Simulation summary

- bare Ru(0001) versus methylated amorphous SiO2 (a model of SiOCH), with 2.8 Si-CH3 and 1.4 OH per nm², initial uptake of bis(2,4-dimethylpentadienyl)ruthenium after the inhibitor acetic acid (100 Pa; a layer with a one-molecule gap in each cell wherever it stays, which leaves SiOCH with none), precursor supplied at 10 Pa: transition-state theory on rev-vdW-DF2//r2SCAN+rVV10 (no better than guessing on published processes) (remark: this method missed its lab check on sticking probabilities; first steps on ideal surfaces, not a film's selectivity; one patch of a glass that a learned potential made; the slab may have a lower form; this approach missed its lab check on selectivity; uptake on Ru(0001) is rough; uptake on SiOCH may be too low) log10 of the uptake rate on Ru(0001) over that on SiOCH (150 °C) -12.7, log10 of the uptake rate on Ru(0001) over that on SiOCH (250 °C) -10.7, log10 of the uptake rate on Ru(0001) over that on SiOCH (350 °C) -9.3